{"formula": "CdSnGe2O6", "sg": "C2/c", "case": "(001) facet, 10.5 Å film", "xc": "PBEsol", "ionization energy [eV]": 5.7}
{"formula": "PbSnTe2", "sg": "R-3m", "case": "(11-20) surface, 11.2 Å film", "xc": "LDA", "ionization energy [eV]": 4.6}